DFT results

CaMgVI6 [P312], +2% biaxial strain in the (0001) plane by rVV10 (remark: without LO-TO splitting) -> highest-frequency Γ mode without LO–TO splitting 207 cm-1
hcp Fe [P63/mmc], +0.75% shear strain between [0001] and [1-100] by MEAM (force field) (remark: without LO-TO splitting) -> highest-frequency Γ mode without LO–TO splitting 258 cm-1
tetragonal VPO₅ [P4/nmm, No. 129] by PBEsol+U+D3(BJ)-ATM (remark: without LO-TO splitting) -> highest-frequency Γ mode without LO–TO splitting 1118 cm-1
Cd2HfSnO6 [R3], -1.5% biaxial strain in the (0001) plane by TM -> strain energy 6.041 meV/atom, direction-averaged in-plane stress σip (positive for tension) -4.851 GPa
tetragonal HfZrPb [P4/nmm, No. 129], on the lattice of HfZrSn by DFT-PBEsol -> lowest zone-center optical phonon frequency (negative if imaginary) 60.53 cm-1
tetragonal YMnFeGe₂ [I4̄m2, No. 119] by DFT (LDA) (remark: doubtful: the result may owe much to the strain of another method's geometry) -> highest spin magnetic moment among all atomic sites 2.371 μ_B
TiAuIn [F-43m] by WC -> elastic tensor component C44 56.20 GPa, isotropic Poisson ratio (VRH) 0.332, longitudinal sound speed in the polycrystalline material 4.311 km s⁻¹, transverse wave speed cT in a polycrystalline solid 2.164 km s⁻¹, Debye temperature derived from elastic moduli 264.4 K
tetragonal ZnCN₂ [I4̄2d, No. 122], at 6 GPa by DFT-r2SCAN (remark: without LO-TO splitting) -> highest-frequency Γ mode without LO–TO splitting 2156 cm-1
nine-layer rhombohedral BaRuO₃ by DFT-PBEsol -> lowest zone-center optical phonon frequency (negative if imaginary) 53.31 cm-1
TiV2 [I4/mmm] by DFT-PBEsol -> bulk resistivity × MFP, directional mean 5.962 10⁻¹⁶ Ω m², basal-plane ρλ 5.141 10⁻¹⁶ Ω m², c-axis resistivity scaling figure of merit (ρ0λ) 8.765 10⁻¹⁶ Ω m², isotropic Poisson ratio (VRH) 0.386, longitudinal sound speed in the polycrystalline material 5.989 km s⁻¹, transverse wave speed cT in a polycrystalline solid 2.578 km s⁻¹
orthorhombic Y₂GeO₅ [Cmc2₁, No. 36], +1% biaxial strain in the (001) plane by DFT-PBEsol (remark: without LO-TO splitting) -> highest-frequency Γ mode without LO–TO splitting 801 cm-1
PdNiSi4 [R-3m] by DFT-PBEsol -> basal-plane ρλ 11.46 10⁻¹⁶ Ω m², c-axis resistivity scaling figure of merit (ρ0λ) 13.84 10⁻¹⁶ Ω m², isotropic Poisson ratio (VRH) 0.429, longitudinal sound speed in the polycrystalline material 5.799 km s⁻¹, transverse wave speed cT in a polycrystalline solid 2.039 km s⁻¹, Debye temperature derived from elastic moduli 283.1 K
rhombohedral Cs₂K₂ZnSb₂ [R3̄m, No. 166] by DFT-HSE06 -> theoretical bandgap 1.44 eV
orthorhombic Ti₆O [Cmmm, No. 65] by DFT-HSE06 -> average DOS within approximately ±0.2 eV of the Fermi level 0.483 states/eV per atom
monoclinic Rb₂HfBr₄I₂ [C2/m, No. 12], +2.4% uniaxial strain along [010], other dimensions held by SCAN -> theoretical lowest direct bandgap 3.142 eV
tetragonal Mg₂SeTe [P4/mmm, No. 123] by DFT-PBEsol -> theoretical lowest direct bandgap 0.934 eV